Simulation summary

RPBE//r2SCAN+rVV10 gives the etch step (*Si)GeBr3 + Br(g) → *Si• + GeBr4(g) (Br• breaking the last Ge-Si back bond, from the Ge side) on Si(111) whose top-layer Si atoms each carry one H (cell area 1.15 nm²) (remark: r2SCAN+rVV10 missed its lab check on barriers; a barrierless path may exist; semilocal DFT tends to lower or remove radicals' barriers; the saddle covers only a later part of the step; without the halogen atom's spin-orbit coupling) a transition-state energy (relative to the separated reactants) of 0.28 eV. B2GP-PLYP-D3(BJ)//ωB97X-D3(BJ) predicts that cleavage of the ZrCl3–CF3 bond in gas-phase Zr(CF3)Cl3 (remark: not checked against measurements) has a bond dissociation energy at 0 K of 2.78 eV.